When the Co-Sn compound Co₂Sn₃ [P6₃/mmc] is calculated with SevenNet-l3i5 (machine-learned potential), the formation enthalpy is -0.05 eV/atom.